DFT results

Within LAK ΔSCF on r²SCAN geometries, a Zn atom (with a share of the trapped electrons; neighbours O at 1.96, 2.07 and 2.26 Å; nearest metal Zn at 2.45 Å; 1.64 Å from the defect) at an O vacancy (charge 0; the missing O was bonded to 4 Zn; nearest metals Zn at 1.6 Å, Zn at 1.8 Å, Zn at 1.8 Å, Zn at 2.9 Å and Zn at 3.1 Å) in In-Ga-Zn oxide (amorphous, 1:3:6 metal atomic ratio) (remark: not checked against measurements; a learned potential made the glass) is found to have a Zn 2p BE shift vs. mean Zn BE of the defect-free film of 0.44 eV.
Within r²SCAN ΔSCF, a Zn atom (neighbours O at 1.93, 2.02, 2.04 and 2.25 Å; H at 1.82 Å; nearest metal In at 2.80 Å; 1.82 Å from the defect) at an O vacancy with one H 2.2 Å away (charge -1; as H on metal; the missing O was bonded to 1 In, 1 Ga and 2 Zn; the metals nearest to the vacant site are Ga at 1.7 Å, Zn at 1.8 Å, Zn at 2.3 Å, In at 2.4 Å and Zn at 2.9 Å) in amorphous InGaZnO4 quenched at 3 K/ps (remark: not checked against measurements; a learned potential made the glass; metals trap two of the electrons, and in HSE06 such forms are almost never as stable as charge +1; without the cell's charged background, about 0.2 eV higher per unit of positive charge) is found to have a Zn 2p BE shift vs. mean Zn BE of the defect-free film of -0.05 eV.
Within HSE06 ΔSCF on r²SCAN geometries, a Zn atom (with a share of the trapped electrons; neighbours O at 1.92 and 2.15 Å; nearest metal Zn at 2.45 Å; 2.73 Å from the defect) at interstitial H (charge -1; as a hydroxyl; nearest metals Ga at 2.4 Å, Zn at 2.6 Å, Zn at 2.7 Å, Zn at 2.8 Å and Zn at 2.8 Å) in gallium zinc oxide (amorphous, 1 Ga per 5 Zn) (remark: not checked against measurements; a learned potential made the glass; metals trap two of the electrons, and in HSE06 such forms are almost never as stable as charge +1; includes a lasting rearrangement of the glass; without the cell's charged background, about 0.2 eV higher per unit of positive charge) is found to have a Zn 2p BE shift vs. mean Zn BE of the defect-free film of 0.05 eV.
Within r²SCAN ΔSCF, the metal atom (of those within 4 Å) whose 1s level changes most at interstitial H (charge +1) in In-Ga-Zn oxide (amorphous, 2:1:2 metal atomic ratio) (remark: not checked against measurements; a learned potential made the glass; without the cell's charged background, about 0.2 eV higher per unit of positive charge; some sites aren't minima in HSE06; some sites include a lasting rearrangement of the glass) is found to have an avg. ΔBE(Zn 2p) (14 Zn sites, vs. mean Zn BE of the defect-free film) of 0.05 eV, a ΔE_B(Zn 2p) relative to the Zn average in the defect-free film (minimum of 14 Zn sites) of -0.70 eV and a Zn 2p core-level binding energy shift relative to the Zn average in the defect-free film (maximum over 14 sites where the atom is Zn) of 0.63 eV.
A Zn atom (with a share of the trapped electrons; neighbours O at 1.91, 2.03 and 2.17 Å; nearest metal Zn at 2.55 Å; 1.9 Å from the defect) at an O vacancy holding one H (charge -1; as H on metal; the missing O was bonded to 1 In and 3 Zn; nearest metals Zn at 1.9 Å, Zn at 2.1 Å, Zn at 2.1 Å, In at 2.2 Å and Zn at 3.1 Å) in indium zinc oxide (amorphous, 1 In per 3 Zn) was studied in LAK ΔSCF on r²SCAN geometries (remark: not checked against measurements; a learned potential made the glass; it may ionize in a larger cell; metals trap two of the electrons, and in HSE06 such forms are almost never as stable as charge +1; without the cell's charged background, about 0.2 eV higher per unit of positive charge), where its Zn 2p BE shift vs. mean Zn BE of the defect-free film equals -0.12 eV.
Within LAK ΔSCF on r²SCAN geometries, a Zn atom (neighbours O at 1.95, 1.95 and 1.97 Å; H at 1.61 Å; nearest metal Ga at 2.89 Å; 1.61 Å from the defect) at interstitial H (charge -1; as H on metal; nearest metals Zn at 1.6 Å, Ga at 1.7 Å, Ga at 3.0 Å, Ga at 3.1 Å and Ga at 3.6 Å) in gallium zinc oxide (amorphous, 5 Ga per 1 Zn) (remark: not checked against measurements; a learned potential made the glass; usually not the lowest form at this charge; without the cell's charged background, about 0.2 eV higher per unit of positive charge) is found to have a Zn 2p BE shift vs. mean Zn BE of the defect-free film of -0.36 eV.
Within r²SCAN ΔSCF, a Zn atom (neighbours O at 1.92, 1.93, 2.05 and 2.12 Å; nearest metal Ga at 2.78 Å; 3.74 Å from the defect) at an O vacancy (charge +2; the missing O was bonded to 2 Ga and 2 Zn; nearest metals Ga at 1.9 Å, Zn at 2.4 Å, Ga at 2.4 Å, Zn at 2.5 Å and Zn at 3.6 Å) in In-Ga-Zn oxide (amorphous, 2:1:3 metal atomic ratio) (remark: not checked against measurements; a learned potential made the glass; includes a lasting rearrangement of the glass; without the cell's charged background, about 0.2 eV higher per unit of positive charge) is found to have a Zn 2p BE shift vs. mean Zn BE of the defect-free film of 0.36 eV.
A Zn atom (with a share of the trapped electrons; neighbours O at 1.97, 2.03 and 2.06 Å; nearest metal In at 2.64 Å; 1.96 Å from the defect) at an O vacancy with one H 4.2 Å away (charge -1; as H on metal; the missing O was bonded to 2 In and 2 Zn; the metals nearest to the vacant site are In at 1.6 Å, Zn at 2.0 Å, Zn at 2.5 Å, In at 3.1 Å and Zn at 3.3 Å) in amorphous In-Zn oxide (In:Zn = 1:2) was studied in LAK ΔSCF on r²SCAN geometries (remark: not checked against measurements; a learned potential made the glass; it may ionize in a larger cell; metals trap two of the electrons, and in HSE06 such forms are almost never as stable as charge +1; without the cell's charged background, about 0.2 eV higher per unit of positive charge), where its Zn 2p BE shift vs. mean Zn BE of the defect-free film equals -0.07 eV.
Within LAK ΔSCF on r²SCAN geometries, a metal with a share of the trapped electrons at an O vacancy holding one H (charge -1; with two electrons trapped on metals) in In-Ga-Zn oxide (amorphous, 4:2:3 metal atomic ratio) (remark: not checked against measurements; a learned potential made the glass; without the cell's charged background, about 0.2 eV higher per unit of positive charge; most sites may ionize in a larger cell; most sites are probably less stable than at charge +1) is found to have an avg. ΔBE(Zn 2p) (5 Zn sites, vs. mean Zn BE of the defect-free film) of -0.13 eV, a ΔE_B(Zn 2p) relative to the Zn average in the defect-free film (minimum of 5 Zn sites) of -0.39 eV and a Zn 2p core-level binding energy shift relative to the Zn average in the defect-free film (maximum over 5 sites where the atom is Zn) of 0.12 eV.
A Zn atom (neighbours O at 1.85 and 1.94 Å; H at 1.58 Å; nearest metal Zn at 2.88 Å; 1.58 Å from the defect) at an O vacancy with one H 2.0 Å away (charge -1; as H on metal; the missing O was bonded to 1 In and 3 Zn; the metals nearest to the vacant site are In at 1.6 Å, Zn at 1.9 Å, Zn at 2.1 Å, Zn at 2.6 Å and Zn at 3.3 Å) in indium zinc oxide (amorphous, 1 In per 1 Zn) was studied in r²SCAN ΔSCF (remark: not checked against measurements; a learned potential made the glass; it may ionize in a larger cell; metals trap two of the electrons, and in HSE06 such forms are almost never as stable as charge +1; without the cell's charged background, about 0.2 eV higher per unit of positive charge), where its Zn 2p BE shift vs. mean Zn BE of the defect-free film equals 0.62 eV.
Within HSE06 ΔSCF on r²SCAN geometries, a Zn atom (neighbours O at 1.93, 1.94 and 2.05 Å; H at 1.62 Å; nearest metal Ga at 3.11 Å; 1.62 Å from the defect) at an O vacancy holding one H (charge -1; as H on metal; the missing O was bonded to 2 Ga and 1 Zn; nearest metals Ga at 1.5 Å, Ga at 1.7 Å, Zn at 2.3 Å, Ga at 3.2 Å and Ga at 3.3 Å) in In-Ga-Zn oxide (amorphous, 1:3:2 metal atomic ratio) (remark: not checked against measurements; a learned potential made the glass; metals trap two of the electrons, and in HSE06 such forms are almost never as stable as charge +1; without the cell's charged background, about 0.2 eV higher per unit of positive charge) is found to have a Zn 2p BE shift vs. mean Zn BE of the defect-free film of -0.28 eV.
A Zn atom (with a share of the trapped electrons; neighbours O at 1.92 and 1.98 Å; nearest metal Zn at 2.49 Å; 3.0 Å from the defect) at interstitial H (charge -1; as a hydroxyl; nearest metals Zn at 2.4 Å, Zn at 2.4 Å, Zn at 2.4 Å, Zn at 2.6 Å and Zn at 2.7 Å) in indium zinc oxide (amorphous, 1 In per 5 Zn) was studied in HSE06 ΔSCF on r²SCAN geometries (remark: not checked against measurements; a learned potential made the glass; metals trap two of the electrons, and in HSE06 such forms are almost never as stable as charge +1; includes a lasting rearrangement of the glass; without the cell's charged background, about 0.2 eV higher per unit of positive charge), where its Zn 2p BE shift vs. mean Zn BE of the defect-free film equals 0.73 eV.
A Zn atom (with a share of the trapped electrons; neighbours O at 1.93, 2.07 and 2.08 Å; nearest metal Zn at 2.59 Å; 1.62 Å from the defect) at an O vacancy (charge 0; the missing O was bonded to 4 Zn; nearest metals Zn at 1.6 Å, Zn at 1.7 Å, Zn at 1.8 Å, Zn at 1.8 Å and Ga at 3.5 Å) in amorphous In-Ga-Zn oxide (In:Ga:Zn = 1:1:4) was studied in r²SCAN ΔSCF (remark: not checked against measurements; a learned potential made the glass), where its Zn 2p BE shift vs. mean Zn BE of the defect-free film equals 0.53 eV.
A Zn atom (bonded to 4 O at 1.88 to 2.13 Å; 3.4 Å from the defect's centre; 4.0 Å into the amorphous InGaZn4O7 from the interface) at N on O's site with added H (charge +5; spin moment 1 μB; 6.7 Å into the amorphous InGaZn4O7 from the interface) in a stack of a-Al2O3 on a-InGaZn4O7 was studied in PBEsol ΔSCF on HSE06 geometries (remark: atoms' shifts narrowly missed their lab check; one small model of the interface; the mean of any spin-split line; includes a wider rearrangement of the stack; an unsure alignment; atoms move off their sites), where its E_B(Zn 2p, with defect) − E_B(Zn 2p, same atom without defect) equals 1.35 eV.
Within LAK ΔSCF on r²SCAN geometries, a Zn atom (neighbours O at 1.94, 1.97, 2.05 and 2.49 Å; H at 1.73 Å; nearest metal Ga at 2.87 Å; 1.73 Å from the defect) at an O vacancy holding two H (charge 0; as two H on metals; the missing O was bonded to 2 In and 1 Ga; nearest metals In at 1.8 Å, Ga at 2.0 Å, In at 2.9 Å, Zn at 3.1 Å and In at 3.3 Å) in In-Ga-Zn oxide (amorphous, 3:1:1 metal atomic ratio) (remark: not checked against measurements; a learned potential made the glass; includes a lasting rearrangement of the glass) is found to have a Zn 2p BE shift vs. mean Zn BE of the defect-free film of -0.01 eV.
A Zn atom (neighbours O at 1.92, 1.95 and 2.02 Å; H at 1.80 and 1.89 Å; nearest metal Ga at 3.11 Å; 1.79 Å from the defect) at an O vacancy holding two H (charge 0; as two H on metals; the missing O was bonded to 1 In, 1 Ga and 1 Zn; nearest metals Zn at 1.8 Å, Ga at 2.1 Å, In at 2.6 Å, Ga at 3.1 Å and Ga at 3.2 Å) in In-Ga-Zn oxide (amorphous, 1:2:1 metal atomic ratio) was studied in HSE06 ΔSCF on r²SCAN geometries (remark: not checked against measurements; a learned potential made the glass), where its Zn 2p BE shift vs. mean Zn BE of the defect-free film equals -0.06 eV.
A Zn atom (neighbours O at 1.86, 1.91 and 1.94 Å; nearest metal Zn at 2.76 Å; 2.15 Å from the defect) at an O vacancy (charge +2; the missing O was bonded to 3 Zn; nearest metals Zn at 2.1 Å, Zn at 2.7 Å, Zn at 2.7 Å, Ga at 3.2 Å and Zn at 3.3 Å) in gallium zinc oxide (amorphous, 1 Ga per 2 Zn) was studied in r²SCAN ΔSCF (remark: not checked against measurements; a learned potential made the glass; includes a lasting rearrangement of the glass; without the cell's charged background, about 0.2 eV higher per unit of positive charge), where its Zn 2p BE shift vs. mean Zn BE of the defect-free film equals 0.66 eV.
Within r²SCAN ΔSCF, a Zn atom (neighbours O at 1.87, 1.98, 1.99 and 2.10 Å; nearest metal Ga at 2.77 Å) in gallium zinc oxide (amorphous, 2 Ga per 1 Zn) (defect-free, quenched sample 7) (remark: not checked against measurements; a learned potential made the glass) is found to have a Zn 2p BE shift vs. mean Zn BE of the defect-free film of 0.45 eV.
Within r²SCAN ΔSCF, a Zn atom (neighbours O at 1.92, 1.96, 2.00, 2.17 and 2.43 Å; nearest metal Zn at 2.92 Å; 2.42 Å from the defect) at interstitial H (charge +1; as a hydroxyl; nearest metals Zn at 2.4 Å, Zn at 2.5 Å, In at 2.6 Å, Zn at 2.6 Å and Zn at 3.0 Å) in indium zinc oxide (amorphous, 2 In per 1 Zn) (remark: not checked against measurements; a learned potential made the glass; without the cell's charged background, about 0.2 eV higher per unit of positive charge) is found to have a Zn 2p BE shift vs. mean Zn BE of the defect-free film of 0.22 eV.
A Zn atom (with a share of the trapped electrons; neighbours O at 1.93, 1.95 and 2.40 Å; nearest metal Ga at 2.42 Å; 1.56 Å from the defect) at an O vacancy with one H 2.0 Å away (charge -1; as H on metal; the missing O was bonded to 1 In, 1 Ga and 1 Zn; the metals nearest to the vacant site are Zn at 1.6 Å, Ga at 1.7 Å, In at 2.3 Å, Zn at 3.4 Å and In at 3.4 Å) in In-Ga-Zn oxide (amorphous, 5:1:6 metal atomic ratio) was studied in LAK ΔSCF on r²SCAN geometries (remark: not checked against measurements; a learned potential made the glass; it may ionize in a larger cell; metals trap two of the electrons, and in HSE06 such forms are almost never as stable as charge +1; without the cell's charged background, about 0.2 eV higher per unit of positive charge), where its Zn 2p BE shift vs. mean Zn BE of the defect-free film equals -0.31 eV.
Within HSE06 ΔSCF on r²SCAN geometries, a Zn atom (with a share of the trapped electrons; neighbours O at 1.94, 2.05 and 2.23 Å; nearest metal In at 2.68 Å; 1.95 Å from the defect) at an O vacancy with one H 4.8 Å away (charge -1; as H on metal; the missing O was bonded to 1 In and 2 Zn; the metals nearest to the vacant site are In at 1.4 Å, Zn at 2.0 Å, Zn at 2.5 Å, Zn at 3.1 Å and Zn at 3.3 Å) in In-Ga-Zn oxide (amorphous, 1:1:2 metal atomic ratio) (remark: not checked against measurements; a learned potential made the glass; metals trap two of the electrons, and in HSE06 such forms are almost never as stable as charge +1; without the cell's charged background, about 0.2 eV higher per unit of positive charge) is found to have a Zn 2p BE shift vs. mean Zn BE of the defect-free film of 0.05 eV.